Relaxed structures from a DFT study of the recoil ejection of Cl from the surface of Si0.5Ge0.5(100)-(2×1), with one H on each dimer atom, then modified (H replaced by Cl: 4.9 per nm²)

They can include metastable forms, forms that only their symmetry keeps from distorting, and reference structures, such as a clean host or a free molecule. Many lattices were held, and may come from another functional. Learned potentials proposed many of the starting structures, and made any amorphous part.

A slab (6 Cl, 28 Ge, 18 H and 28 Si atoms), relaxed in r2SCAN with the first 32 atoms held:
80
Lattice="11.0667 0 0 0 11.0667 0 0 0 25.2" pbc="T T F"
H 3.598 0.842 2.015
H 9.121 0.841 2.006
H 4.704 1.916 2.021
H 10.257 1.954 2.036
H 0.807 3.582 2.037
H 6.372 3.599 2.017
H 1.93 4.685 2.029
H 7.483 4.721 2.046
H 9.133 6.326 2.044
H 3.584 6.371 2
H 4.724 7.489 2.036
H 10.237 7.505 2.044
H 0.831 9.102 2.049
H 6.342 9.119 2.042
H 1.928 10.234 2.017
H 7.467 10.225 2.018
Ge 2.767 0 2.959
Ge 8.3 0 2.959
Si 0 2.767 2.959
Ge 5.533 2.767 2.959
Ge 2.767 5.533 2.959
Si 8.3 5.533 2.959
Si 0 8.3 2.959
Si 5.533 8.3 2.959
Si 1.383 1.383 4.343
Ge 6.917 1.383 4.343
Si 4.15 4.15 4.343
Ge 9.683 4.15 4.343
Si 1.383 6.917 4.343
Si 6.917 6.917 4.343
Ge 4.15 9.683 4.343
Ge 9.683 9.683 4.343
Si 2.724 2.806 5.672
Si 0.05 5.515 5.702
Ge 5.536 5.533 5.722
Ge 2.755 8.277 5.745
Si 8.258 8.3 5.685
Si 5.547 11.049 5.714
Ge 0 0.045 5.762
Ge 8.334 2.74 5.79
Ge 4.116 1.386 6.99
Ge 9.662 6.9 6.99
Si 1.365 4.125 7.125
Si 6.938 4.166 7.065
Si 1.4 9.704 7.062
Si 9.718 1.398 7.233
Ge 4.165 6.917 7.224
Ge 6.905 9.666 7.16
Ge 5.531 2.784 8.371
Si 8.277 5.543 8.373
Ge 11.048 8.332 8.37
Si 2.766 11.057 8.372
Si 0.044 2.765 8.576
Ge 2.728 5.482 8.606
Si 5.545 8.307 8.639
Ge 8.339 11.051 8.628
Si 1.46 1.303 9.833
Si 4.103 9.773 9.84
Ge 6.825 1.416 9.92
Ge 9.654 4.236 9.86
Si 6.993 6.855 9.854
Ge 1.284 6.965 9.915
Si 9.758 9.604 9.922
Ge 4.204 4.072 9.961
Si 4.996 0.459 11.122
Ge 7.757 3.327 11.118
Si 6.04 5.1 11.108
Si 10.527 6.056 11.146
Ge 2.245 8.88 11.079
Si 0.482 10.612 11.062
Ge 3.253 2.179 11.18
Ge 8.792 7.787 11.155
H 2.838 2.516 12.622
H 8.378 8.151 12.59
Cl 0.024 0.088 12.994
Cl 5.598 5.65 13.04
Cl 5.563 10.937 13.011
Cl 11.057 5.496 13.053
Cl 2.749 8.403 13.141
Cl 8.263 2.85 13.179
